Within r2SCAN+D3(BJ), C5H6N2O5 (P-1) (+2.4% biaxial strain in the (001) plane, other dimensions held) is found to have an average nearest-neighbour interatomic distance of 1.110 angstrom, a minimum first-shell coordination distance d$_{min}$ of C of 1.079 angstrom and a maximum distance from C to its first-shell neighbors of 1.504 angstrom.
Au$_{5}$Ir$_{4}$ (I4/mmm) (with the lattice vectors of Ir$_{4}$Pd$_{5}$) was studied in DFT-r2SCAN, where its average nearest-neighbour interatomic distance equals 2.661 angstrom and its mean Au-site bond distance (CN = 10) equals 2.726 angstrom.
Within DFT-r2SCAN, YPd2Sn2 (I4/mmm) (on the lattice of YPd2Ge2) is found to have an average nearest-neighbour interatomic distance of 2.632 angstrom and a mean Sn-site bond distance (CN = 5) of 2.482 angstrom.
Within DFT-r2SCAN, Sc3Ag2Si4 (C2/m) (on the lattice of Sc3Cu2Si4) is found to have an average nearest-neighbour interatomic distance of 2.453 angstrom and a mean Ag-site bond distance (CN = 3) of 2.378 angstrom.
Within HSE06+D3, hexaiodobenzene (C$_{6}$I$_{6}$) (-2.25% (001) biaxial strain, out-of-plane dimension fixed) is found to have an average nearest-neighbour interatomic distance of 1.745 angstrom, a minimum first-shell coordination distance d$_{min}$ of I of 2.087 angstrom and a maximum distance from I to its first-shell neighbors of 2.092 angstrom.
ZnPbIn$_{2}$Cl$_{6}$ (R-3) (with the lattice vectors of In$_{2}$PbMnCl$_{6}$) was studied in DFT-r2SCAN, where its average nearest-neighbour interatomic distance equals 2.650 angstrom and its mean Zn-site bond distance (CN = 6) equals 2.478 angstrom.
Au2CdPbS3Te (Cm) (on the lattice of Ag2CdPbS3Te) was studied in DFT-PBEsol (remark: doubtful: a control may not isolate what it is meant to, or may not be quite as described), where its average nearest-neighbour interatomic distance equals 2.451 angstrom and its mean Au-site bond distance (CN = 4) equals 2.613 angstrom.
Within DFT-r2SCAN, 15R-SiC (R3m) (+2.25% shear strain between [11-20] and [1-100]) is found to have an average nearest-neighbour interatomic distance of 1.876 angstrom, a minimum first-shell coordination distance d$_{min}$ of Si of 1.875 angstrom and a maximum distance from Si to its first-shell neighbors of 1.894 angstrom.
RhCaCl$_{6}$ (R-3) (shear strain of +3.38% between the [0001] and [11-20] directions) was studied in DFT-r2SCAN, where its average nearest-neighbour interatomic distance equals 2.374 angstrom, its minimum first-shell coordination distance d$_{min}$ of Rh equals 2.321 angstrom and its maximum distance from Rh to its first-shell neighbors equals 2.328 angstrom.
Within DFT-r2SCAN, Ca3YNP2 (Immm) (on the lattice of Ca3LaNP2) is found to have an average nearest-neighbour interatomic distance of 2.584 angstrom and a mean Y-site bond distance (CN = 2) of 2.398 angstrom.
Ag2FeSnS4 (Fmm2) (+2% biaxial strain in the (001) plane, other dimensions held) was studied in DFT-PBEsol, where its average nearest-neighbour interatomic distance equals 2.367 angstrom, its minimum first-shell coordination distance d$_{min}$ of Fe equals 2.278 angstrom and its maximum distance from Fe to its first-shell neighbors equals 2.280 angstrom.
Within DFT-r2SCAN, PtCo$_{4}$Fe (P6/mmm) (shear strain of +3% between the [0001] and [11-20] directions) is found to have an average nearest-neighbour interatomic distance of 2.399 angstrom, a minimum first-shell coordination distance d$_{min}$ of Fe of 2.525 angstrom and a maximum distance from Fe to its first-shell neighbors of 2.675 angstrom.
Within r2SCAN+D3(BJ), PtTaSe$_{3}$Te (Cm) (+2% (100) biaxial strain, out-of-plane dimension fixed) is found to have an average nearest-neighbour interatomic distance of 2.551 angstrom, a minimum first-shell coordination distance d$_{min}$ of Ta of 2.450 angstrom and a maximum distance from Ta to its first-shell neighbors of 3.181 angstrom.
Al$_{3}$CoTi$_{4}$ (Cm) (+1% (001) biaxial strain, out-of-plane dimension fixed) was studied in DFT-r2SCAN, where its average nearest-neighbour interatomic distance equals 2.626 angstrom, its minimum first-shell coordination distance d$_{min}$ of Al equals 2.564 angstrom and its maximum distance from Al to its first-shell neighbors equals 3.251 angstrom.
Within DFT-r2SCAN, Zr$_{2}$Ba$_{2}$N$_{5}$ (P4/mmm) (with the lattice vectors of Ba$_{2}$Zr$_{2}$O$_{5}$) is found to have an average nearest-neighbour interatomic distance of 2.249 angstrom and a mean N-site bond distance (CN = 2) of 2.112 angstrom.
Zn4Cd6SeSTe8 (P1) (+1% biaxial strain in the (001) plane, other dimensions held) was studied in DFT-r2SCAN, where its average nearest-neighbour interatomic distance equals 2.623 angstrom, its minimum first-shell coordination distance d$_{min}$ of S equals 2.364 angstrom and its maximum distance from S to its first-shell neighbors equals 2.620 angstrom.
Within r2SCAN+D3(BJ), BTe (P-3m1) (on the lattice of BSe) is found to have an average nearest-neighbour interatomic distance of 1.903 angstrom and a mean Te-site bond distance (CN = 3) of 2.165 angstrom.
SnO (I4/m) (+2.4% (100) biaxial strain, out-of-plane dimension fixed) was studied in r2SCAN+rVV10, where its average nearest-neighbour interatomic distance equals 2.101 angstrom, its minimum first-shell coordination distance d$_{min}$ of O equals 2.100 angstrom and its maximum distance from O to its first-shell neighbors equals 2.140 angstrom.
Bi$_{3}$SbSeTe$_{5}$ (Pm) (+1% (001) biaxial strain, out-of-plane dimension fixed) was studied in HSE06+D3, where its average nearest-neighbour interatomic distance equals 3.016 angstrom, its minimum first-shell coordination distance d$_{min}$ of Sb equals 2.934 angstrom and its maximum distance from Sb to its first-shell neighbors equals 3.192 angstrom.
δ′-NbN (P6$_{3}$/mmc) (shear strain of +1.12% between the [0001] and [1-100] directions) was studied in DFT-r2SCAN, where its average nearest-neighbour interatomic distance equals 2.200 angstrom, its minimum first-shell coordination distance d$_{min}$ of N equals 2.199 angstrom and its maximum distance from N to its first-shell neighbors equals 2.223 angstrom.
Within r2SCAN+D3(BJ), Ti6P3Se4S2 (C2/m) (on the lattice of Hf6P3Se4S2) is found to have an average nearest-neighbour interatomic distance of 2.507 angstrom and a mean Ti-site bond distance (CN = 6) of 2.548 angstrom.
Within DFT-r2SCAN, CV$_{2}$ (Pbcn) (+2% strain along [100], no Poisson relaxation) is found to have an average nearest-neighbour interatomic distance of 2.011 angstrom, a minimum first-shell coordination distance d$_{min}$ of V of 2.011 angstrom and a maximum distance from V to its first-shell neighbors of 2.049 angstrom.
Hg$_{3}$S$_{2}$Se (P6$_{3}$mc) (+3% (0001) biaxial strain, out-of-plane dimension fixed) was studied in DFT-r2SCAN, where its average nearest-neighbour interatomic distance equals 2.638 angstrom, its minimum first-shell coordination distance d$_{min}$ of S equals 2.617 angstrom and its maximum distance from S to its first-shell neighbors equals 2.646 angstrom.
Within DFT-HSE06, Rb2KCu3Bi2 (R-3m) (at the lattice parameters of Rb2KCu3Sb2) is found to have an average nearest-neighbour interatomic distance of 3.043 angstrom and a mean Bi-site bond distance (CN = 3) of 2.605 angstrom.
Nb (Im-3m) (+5.4% shear strain between [110] and [001]) was studied in DFT-r2SCAN, where its average nearest-neighbour interatomic distance equals 2.789 angstrom, its minimum first-shell coordination distance d$_{min}$ of Nb equals 2.789 angstrom and its maximum distance from Nb to its first-shell neighbors equals 2.935 angstrom.
Within DFT-r2SCAN, IrRhSi2 (P21/m) (+1% biaxial strain in the (010) plane, other dimensions held) is found to have an average nearest-neighbour interatomic distance of 2.419 angstrom, a minimum first-shell coordination distance d$_{min}$ of Ir of 2.426 angstrom and a maximum distance from Ir to its first-shell neighbors of 3.157 angstrom.
CoPtNi3Al3 (Amm2) (+1.5% biaxial strain in the (010) plane, other dimensions held) was studied in DFT-r2SCAN, where its average nearest-neighbour interatomic distance equals 2.480 angstrom, its minimum first-shell coordination distance d$_{min}$ of Al equals 2.440 angstrom and its maximum distance from Al to its first-shell neighbors equals 2.826 angstrom.
AgY$_{5}$Se$_{8}$ (I-4) (shear strain of +3.38% between the [001] and [100] directions) was studied in DFT-r2SCAN, where its average nearest-neighbour interatomic distance equals 2.844 angstrom, its minimum first-shell coordination distance d$_{min}$ of Y equals 2.840 angstrom and its maximum distance from Y to its first-shell neighbors equals 3.305 angstrom.
Ag$_{2}$SrGeS$_{4}$ (Pmn2$_{1}$) (+3% (100) biaxial strain, out-of-plane dimension fixed) was studied in DFT-HSE06, where its average nearest-neighbour interatomic distance equals 2.414 angstrom, its minimum first-shell coordination distance d$_{min}$ of S equals 2.221 angstrom and its maximum distance from S to its first-shell neighbors equals 2.614 angstrom.
BaEuCu2Se2F2 (P4mm) (+2% biaxial strain in the (001) plane, other dimensions held) was studied in DFT-PBEsol, where its average nearest-neighbour interatomic distance equals 2.518 angstrom, its minimum first-shell coordination distance d$_{min}$ of F equals 2.493 angstrom and its maximum distance from F to its first-shell neighbors equals 2.931 angstrom.
Within DFT-r2SCAN, Ga$_{2}$In$_{2}$GeO$_{8}$ (C2/m) (-3% (001) biaxial strain, out-of-plane dimension fixed) is found to have an average nearest-neighbour interatomic distance of 1.857 angstrom, a minimum first-shell coordination distance d$_{min}$ of Ga of 1.822 angstrom and a maximum distance from Ga to its first-shell neighbors of 1.855 angstrom.
MgAg$_{2}$GeS$_{4}$ (I-42m) (with the lattice vectors of K$_{2}$MgGeS$_{4}$) was studied in DFT-PBEsol, where its average nearest-neighbour interatomic distance equals 2.515 angstrom and its mean Ag-site bond distance (CN = 10) equals 3.254 angstrom.